First-principles data

According to r2SCAN, Zn2SnO4 (P4122) with Mo at 3.1×10²¹ cm⁻³ on 12.5% of Zn sites (periodically repeated neutral dopants, site with 6 O neighbors, r2SCAN lattice constants of the pristine host, no SOC) (remark: not checked against measurements; the valence band edge is ill-defined) has an ε̄_d(min) − EV of the Mo d level in the conduction band, minority spin of 4.72 eV, a bottom of the minority-spin molybdenum d level in the conduction band above the valence band edge of 4.16 eV, a top of the minority-spin Mo d-derived conduction-band states, measured from the valence band maximum of 5.21 eV, a filling of the minority-spin CB level with Mo d character of 0.0 % and a Mo site projection of the spin-minority Mo d-derived conduction-band state of 67 %.